Simulation summary

Formula; Symmetry; Theory; Mean Bader charge (Zn) [e]; Mean Bader charge (Ga) [e]; Mean Bader charge (Al) [e]
ZnGa2Al3; P-1, No. 2; r²SCAN; -0.26; -0.49; 0.41